DFT results

- a-InGaZnO (In:Ga:Zn = 3:2:1), In atom (neighbours O at 2.05, 2.13, 2.17, 2.26 and 2.29 Å; nearest metal Zn at 3.09 Å; 4.66 Å from the defect) at an O vacancy (charge +1; the missing O was bonded to 3 In and 1 Ga; nearest metals In at 1.9 Å, In at 2.3 Å, In at 2.5 Å, Ga at 2.8 Å and In at 3.8 Å): r²SCAN (remark: a learned potential made the glass; it may ionize in a larger cell; this form is never the stable one in HSE06) N_s↑ − N_s↓ in the atom's PAW sphere 0.009 electrons, α minus β p-electron population in the atom's PAW sphere 0.003 electrons, d-projected spin population within the atomic PAW sphere 0.000 electrons
- glassy InGaZnO4, Zn atom (neighbours O at 1.95, 1.98 and 2.02 Å; nearest metal Ga at 2.79 Å; 3.61 Å from the defect) at an O vacancy (charge +1; the missing O was bonded to 2 Ga and 1 Zn; nearest metals Ga at 2.3 Å, Zn at 2.7 Å, Ga at 3.2 Å, Ga at 3.3 Å and Zn at 3.5 Å): HSE06 on r²SCAN geometries (remark: a learned potential made the glass; this form is never the stable one in HSE06) N_s↑ − N_s↓ in the atom's PAW sphere 0.048 electrons, α minus β p-electron population in the atom's PAW sphere 0.050 electrons, d-projected spin population within the atomic PAW sphere 0.008 electrons
- amorphous gallium-zinc oxide (1:5 Ga:Zn), Zn atom (neighbours O at 1.98, 2.01 and 2.02 Å; nearest metal Zn at 2.58 Å; 1.64 Å from the defect) with the most spin in its sphere at an O vacancy (charge +1; the missing O was bonded to 4 Zn; nearest metals Zn at 1.6 Å, Zn at 2.1 Å, Zn at 2.7 Å, Zn at 2.7 Å and Ga at 3.2 Å): HSE06 on r²SCAN geometries (remark: a learned potential made the glass; this form is never the stable one in HSE06) N_s↑ − N_s↓ in the atom's PAW sphere 0.072 electrons, α minus β p-electron population in the atom's PAW sphere 0.054 electrons, d-projected spin population within the atomic PAW sphere 0.015 electrons
- a-InGaZnO (In:Ga:Zn = 5:1:3), Zn atom (neighbours O at 1.89, 2.03 and 2.24 Å; nearest metal Zn at 2.93 Å; 1.79 Å from the defect) with the most spin in its sphere at an O vacancy (charge +1; the missing O was bonded to 3 In and 1 Zn; nearest metals Zn at 1.8 Å, In at 2.2 Å, In at 2.3 Å, In at 2.5 Å and In at 3.6 Å): LAK on r²SCAN geometries (remark: a learned potential made the glass; it may ionize in a larger cell; this form is never the stable one in HSE06) N_s↑ − N_s↓ in the atom's PAW sphere 0.091 electrons, α minus β p-electron population in the atom's PAW sphere 0.055 electrons, d-projected spin population within the atomic PAW sphere -0.003 electrons
- a-InGaZnO (In:Ga:Zn = 5:1:6), Zn atom (neighbours O at 1.94, 1.95 and 2.06 Å; nearest metal Zn at 2.85 Å; 1.8 Å from the defect) at an O vacancy (charge +1; the missing O was bonded to 1 In, 1 Ga and 2 Zn; nearest metals Ga at 1.7 Å, Zn at 1.8 Å, Zn at 2.0 Å, In at 2.6 Å and Zn at 3.3 Å): r²SCAN (remark: a learned potential made the glass; this form is never the stable one in HSE06) N_s↑ − N_s↓ in the atom's PAW sphere 0.025 electrons, α minus β p-electron population in the atom's PAW sphere 0.035 electrons, d-projected spin population within the atomic PAW sphere 0.011 electrons
- amorphous indium-gallium oxide (1:1 In:Ga), In atom (neighbours O at 2.07, 2.08, 2.13, 2.17 and 2.31 Å; nearest metal Ga at 3.01 Å; 2.65 Å from the defect) at interstitial H (charge 0; as a hydroxyl; nearest metals Ga at 2.4 Å, Ga at 2.6 Å, In at 2.7 Å, In at 2.8 Å and Ga at 2.8 Å): r²SCAN (remark: a learned potential made the glass; this form is never the stable one in HSE06) N_s↑ − N_s↓ in the atom's PAW sphere 0.013 electrons, α minus β p-electron population in the atom's PAW sphere 0.015 electrons, d-projected spin population within the atomic PAW sphere 0.011 electrons
- amorphous indium-zinc oxide (1:2 In:Zn), O atom (neighbours Zn at 1.89 Å (which has 3 O), Zn at 1.99 Å (3 O), Zn at 2.03 Å (4 O), Zn at 2.31 Å (5 O), In at 2.64 Å (6 O); 2.53 Å from the defect) at an O vacancy (charge +1; the missing O was bonded to 3 Zn; nearest metals Zn at 1.7 Å, Zn at 1.8 Å, Zn at 2.1 Å, Zn at 2.9 Å and Zn at 3.2 Å): LAK on r²SCAN geometries (remark: a learned potential made the glass; it may ionize in a larger cell; this form is never the stable one in HSE06) N_s↑ − N_s↓ in the atom's PAW sphere 0.005 electrons, α minus β p-electron population in the atom's PAW sphere 0.061 electrons
- amorphous In-Ga-Zn oxide (In:Ga:Zn = 4:2:3), In atom (neighbours O at 2.07, 2.08, 2.11 and 2.21 Å; nearest metal In at 2.99 Å; 2.19 Å from the defect) at an O vacancy holding one H (charge 0; as H on metal; the missing O was bonded to 2 In and 1 Zn; nearest metals In at 1.8 Å, Zn at 2.0 Å, In at 2.2 Å, In at 3.5 Å and Ga at 3.5 Å): LAK on r²SCAN geometries (remark: a learned potential made the glass; it may ionize in a larger cell; this form is never the stable one in HSE06) N_s↑ − N_s↓ in the atom's PAW sphere 0.044 electrons, α minus β p-electron population in the atom's PAW sphere 0.040 electrons, d-projected spin population within the atomic PAW sphere 0.006 electrons
- amorphous In-Ga-Zn oxide (In:Ga:Zn = 1:3:2), Ga atom (neighbours O at 1.82, 1.85 and 1.86 Å; nearest metal Zn at 2.97 Å; 2.07 Å from the defect) with the most spin in its sphere at an O vacancy holding two H (charge +1; as one H on metal and a hydroxyl; the missing O was bonded to 2 Ga and 2 Zn; nearest metals Zn at 1.7 Å, Ga at 1.9 Å, Ga at 2.3 Å, Zn at 2.5 Å and Ga at 3.4 Å): r²SCAN (remark: a learned potential made the glass; it may ionize in a larger cell; this form is never the stable one in HSE06) N_s↑ − N_s↓ in the atom's PAW sphere 0.064 electrons, α minus β p-electron population in the atom's PAW sphere 0.076 electrons, d-projected spin population within the atomic PAW sphere 0.016 electrons
- amorphous gallium-zinc oxide (2:1 Ga:Zn), O atom (neighbours Ga at 1.89 Å (which has 3 O), Ga at 1.89 Å (4 O), Ga at 1.89 Å (3 O); 2.65 Å from the defect) at an O vacancy holding one H (charge 0; as H on metal; the missing O was bonded to 2 Ga and 1 Zn; nearest metals Zn at 1.9 Å, Ga at 2.0 Å, Ga at 2.5 Å, Ga at 2.7 Å and Ga at 3.2 Å): HSE06 on r²SCAN geometries (remark: a learned potential made the glass; this form is never the stable one in HSE06) N_s↑ − N_s↓ in the atom's PAW sphere 0.009 electrons, α minus β p-electron population in the atom's PAW sphere 0.081 electrons
- amorphous indium-zinc oxide (1:1 In:Zn), O atom (neighbours Zn at 2.00 Å (which has 5 O), In at 2.21 Å (6 O), In at 2.24 Å (6 O), Zn at 2.36 Å (6 O); 2.41 Å from the defect) at interstitial H (charge 0; as H on metal; nearest metals Zn at 1.7 Å, In at 2.1 Å, In at 2.4 Å, In at 3.0 Å and In at 3.3 Å): r²SCAN (remark: a learned potential made the glass; the structure isn't a minimum in HSE06; this form is never the stable one in HSE06) N_s↑ − N_s↓ in the atom's PAW sphere 0.004 electrons, α minus β p-electron population in the atom's PAW sphere 0.137 electrons
- a-InGaZnO (In:Ga:Zn = 10:1:1), In atom (neighbours O at 2.14, 2.16, 2.17, 2.18, 2.18 and 2.39 Å; nearest metal Ga at 3.02 Å; 5.08 Å from the defect) at an O vacancy (charge +1; the missing O was bonded to 3 In; nearest metals In at 1.7 Å, In at 2.2 Å, In at 2.3 Å, In at 3.2 Å and In at 3.6 Å): LAK on r²SCAN geometries (remark: a learned potential made the glass; this form is never the stable one in HSE06) N_s↑ − N_s↓ in the atom's PAW sphere 0.002 electrons, α minus β p-electron population in the atom's PAW sphere 0.001 electrons, d-projected spin population within the atomic PAW sphere 0.001 electrons
- a-InGaZnO (In:Ga:Zn = 1:1:2), O atom (neighbours Zn at 1.99 Å (which has 5 O), In at 2.15 Å (6 O), In at 2.16 Å (5 O); 3.19 Å from the defect) at an O vacancy holding one H (charge 0; as H on metal; the missing O was bonded to 1 In, 1 Ga and 2 Zn; nearest metals In at 2.0 Å, In at 2.0 Å, Zn at 2.1 Å, Ga at 2.6 Å and Zn at 3.3 Å): LAK on r²SCAN geometries (remark: a learned potential made the glass; it may ionize in a larger cell; this form is never the stable one in HSE06) N_s↑ − N_s↓ in the atom's PAW sphere 0.005 electrons, α minus β p-electron population in the atom's PAW sphere 0.040 electrons
- a-InGaZnO (In:Ga:Zn = 2:3:1), In atom (neighbours O at 2.01, 2.08 and 2.10 Å; nearest metal In at 3.16 Å; 1.67 Å from the defect) with the most spin in its sphere at an O vacancy (charge +1; the missing O was bonded to 3 In; nearest metals In at 1.7 Å, In at 2.2 Å, In at 2.3 Å, Ga at 3.1 Å and Zn at 3.4 Å): r²SCAN (remark: a learned potential made the glass; this form is never the stable one in HSE06) N_s↑ − N_s↓ in the atom's PAW sphere 0.091 electrons, α minus β p-electron population in the atom's PAW sphere 0.072 electrons, d-projected spin population within the atomic PAW sphere 0.008 electrons
- amorphous In-Ga oxide (In:Ga = 1:2), Ga atom (neighbours O at 1.84, 1.87, 1.88 and 1.89 Å; nearest metal In at 2.95 Å; 4.27 Å from the defect) at an O vacancy (charge +1; the missing O was bonded to 1 In and 2 Ga; nearest metals Ga at 1.5 Å, Ga at 1.9 Å, In at 2.4 Å, Ga at 3.5 Å and Ga at 3.5 Å): HSE06 on r²SCAN geometries (remark: a learned potential made the glass; this form is never the stable one in HSE06) N_s↑ − N_s↓ in the atom's PAW sphere 0.006 electrons, α minus β p-electron population in the atom's PAW sphere 0.007 electrons, d-projected spin population within the atomic PAW sphere 0.001 electrons
- amorphous gallium-zinc oxide (1:2 Ga:Zn), Zn atom (neighbours O at 1.90, 1.91, 1.92 and 2.43 Å; nearest metal Ga at 2.96 Å; 4.39 Å from the defect) at an O vacancy (charge +1; the missing O was bonded to 3 Ga; nearest metals Ga at 1.6 Å, Ga at 1.9 Å, Ga at 2.4 Å, Zn at 3.5 Å and Zn at 3.7 Å): r²SCAN (remark: a learned potential made the glass; this form is never the stable one in HSE06) N_s↑ − N_s↓ in the atom's PAW sphere 0.002 electrons, α minus β p-electron population in the atom's PAW sphere 0.002 electrons, d-projected spin population within the atomic PAW sphere 0.002 electrons
- amorphous Ga-Zn oxide (Ga:Zn = 1:1), Zn atom (neighbours O at 1.98, 1.99, 2.02 and 2.09 Å; nearest metal Ga at 2.98 Å; 4.38 Å from the defect) at an O vacancy (charge +1; the missing O was bonded to 4 Zn; nearest metals Zn at 1.9 Å, Zn at 1.9 Å, Zn at 2.1 Å, Zn at 2.8 Å and Ga at 3.3 Å): HSE06 on r²SCAN geometries (remark: a learned potential made the glass; this form is never the stable one in HSE06) N_s↑ − N_s↓ in the atom's PAW sphere 0.003 electrons, α minus β p-electron population in the atom's PAW sphere 0.001 electrons, d-projected spin population within the atomic PAW sphere 0.001 electrons
- amorphous Ga-Zn oxide (Ga:Zn = 5:1), Zn atom (neighbours O at 1.93, 1.96, 2.02 and 2.24 Å; nearest metal Ga at 2.89 Å; 4.42 Å from the defect) at an O vacancy holding one H (charge 0; as H on metal; the missing O was bonded to 3 Ga; nearest metals Ga at 1.9 Å, Ga at 1.9 Å, Ga at 2.0 Å, Ga at 3.6 Å and Zn at 3.7 Å): r²SCAN (remark: a learned potential made the glass; this form is never the stable one in HSE06) N_s↑ − N_s↓ in the atom's PAW sphere 0.004 electrons, α minus β p-electron population in the atom's PAW sphere 0.002 electrons, d-projected spin population within the atomic PAW sphere 0.002 electrons
- amorphous indium-gallium oxide (1:5 In:Ga), H atom (neighbours Ga at 1.84 Å (which has 5 O); nearest O at 2.57 and 2.64 Å; H at 0.884 Å) at an O vacancy holding two H (charge +1; as H2; the missing O was bonded to 3 Ga; nearest metals Ga at 2.2 Å, Ga at 2.2 Å, Ga at 2.5 Å, In at 3.5 Å and Ga at 3.7 Å): HSE06 on r²SCAN geometries (remark: a learned potential made the glass; it may ionize in a larger cell; this form is never the stable one in HSE06) N_s↑ − N_s↓ in the atom's PAW sphere 0.045 electrons
- a-InGaZnO (In:Ga:Zn = 2:1:2), In atom (neighbours O at 2.08, 2.09, 2.13, 2.27 and 2.33 Å; nearest metal Zn at 2.93 Å; 2.43 Å from the defect) at an O vacancy (charge +1; the missing O was bonded to 3 In and 1 Ga; nearest metals Ga at 1.8 Å, In at 2.4 Å, In at 2.4 Å, In at 2.5 Å and Ga at 3.6 Å): HSE06 on r²SCAN geometries (remark: a learned potential made the glass; this form is never the stable one in HSE06) N_s↑ − N_s↓ in the atom's PAW sphere 0.002 electrons, α minus β p-electron population in the atom's PAW sphere 0.003 electrons, d-projected spin population within the atomic PAW sphere 0.003 electrons
- amorphous In-Ga-Zn oxide (In:Ga:Zn = 3:1:1), O atom (neighbours Zn at 1.97 Å (which has 4 O), In at 2.17 Å (6 O), In at 2.18 Å (6 O), In at 2.25 Å (6 O); 2.49 Å from the defect) with the most spin in its sphere at interstitial H (charge 0; as H on metal; nearest metals Zn at 1.7 Å, In at 1.9 Å, In at 3.4 Å, In at 3.5 Å and Zn at 3.6 Å): r²SCAN (remark: a learned potential made the glass; the structure isn't a minimum in HSE06; this form is never the stable one in HSE06) N_s↑ − N_s↓ in the atom's PAW sphere 0.005 electrons, α minus β p-electron population in the atom's PAW sphere 0.198 electrons
- a-InGaZnO (In:Ga:Zn = 1:1:4), Zn atom (neighbours O at 1.97, 2.04 and 2.06 Å; nearest metal Zn at 2.74 Å; 1.7 Å from the defect) with the most spin in its sphere at an O vacancy (charge +1; the missing O was bonded to 1 In and 3 Zn; nearest metals Zn at 1.7 Å, Zn at 1.7 Å, Zn at 1.9 Å, In at 2.4 Å and Ga at 3.6 Å): HSE06 on r²SCAN geometries (remark: a learned potential made the glass; this form is never the stable one in HSE06) N_s↑ − N_s↓ in the atom's PAW sphere 0.067 electrons, α minus β p-electron population in the atom's PAW sphere 0.044 electrons, d-projected spin population within the atomic PAW sphere 0.000 electrons
- a-InGaZnO (In:Ga:Zn = 2:1:1), O atom (neighbours Zn at 2.07 Å (which has 4 O), In at 2.16 Å (4 O), In at 2.21 Å (6 O), In at 2.24 Å (6 O); 3.97 Å from the defect) at an O vacancy holding one H (charge 0; as H on metal; the missing O was bonded to 3 In and 1 Zn; nearest metals In at 1.8 Å, Zn at 2.1 Å, In at 2.2 Å, In at 2.4 Å and Ga at 3.3 Å): HSE06 on r²SCAN geometries (remark: a learned potential made the glass; it may ionize in a larger cell; this form is never the stable one in HSE06) N_s↑ − N_s↓ in the atom's PAW sphere 0.004 electrons, α minus β p-electron population in the atom's PAW sphere 0.034 electrons